Calculated properties

[PET-MAD-S 1.6 (machine-learned potential)] Ir7Ga (Fm-3m) (remark: without LO-TO splitting): highest-frequency Γ mode without LO–TO splitting = 222 cm⁻¹